First-principles data

amorphous SiO₂ with 4.1×10¹⁴ OH/cm², reaction O-H* + O-V(NMe2)3* → (O)2V(NMe2)2* + HNMe2 (later ligand exchange; following O-H* + V(NMe2)4 → O-V(NMe2)3* + HNMe2; the grafted V is bonded to one O of the surface), 1.45 nm² surface cell by RPBE//r2SCAN+rVV10 (remark: r2SCAN+rVV10 missed its lab check on barriers; a higher saddle may lie on the way; one patch of a glass that a learned potential made) → ΔE‡ 0.52 eV, barrier for the back reaction of the adsorbed products 0.28 eV, overall kinetic barrier for reaction and desorption (largest cumulative climb between any state and a later one) 0.52 eV